DFT results

| Formula | Symmetry | Functional | C_abs/V of a small sphere in water (400–700 nm) [μm²/μm³] | C_abs/V of a small sphere in water (700–1350 nm) [μm²/μm³] |
|---|---|---|---|---|
| NiAs-type CoSb | - | r²SCAN | 16 | 5.6 |
| cubic AlAuBa | No. 198 | r²SCAN | 21 | 4.9 |